Q: What does r2SCAN+rVV10 give for gallium-antimony-tellurium-selenium glass (17 at.% Ga, 15 at.% Sb, 62 at.% Te and 6 at.% Se) (remark: a learned potential made the glass)?
A: The mean Born charge (Ga) is 2.43 e, the mean Born charge (Sb) is 3.11 e, the mean Born charge (Se) is -2.43 e and the mean Born charge (Te) is -1.19 e.

Task: estimate the r2SCAN+rVV10 result for germanium-selenium glass (17 at.% Ge and 83 at.% Se) (remark: a learned potential made the glass).
Answer: mean Born charge (Ge) 2.36 e and mean Born charge (Se) -0.48 e

Task: estimate the r2SCAN+rVV10 result for amorphous Si64Mg36 oxynitride with 29% N (remark: a learned potential made the glass).
Answer: mean Born charge (Mg) 2.07 e, mean Born charge (N) -2.13 e, mean Born charge (O) -1.82 e and mean Born charge (Si) 3.10 e

Q: What does r2SCAN+rVV10 give for amorphous Ge21Sb10Se60Te9 (remark: a learned potential made the glass)?
A: The mean Born charge (Ge) is 2.45 e, the mean Born charge (Sb) is 2.67 e, the mean Born charge (Se) is -1.33 e and the mean Born charge (Te) is 0.38 e.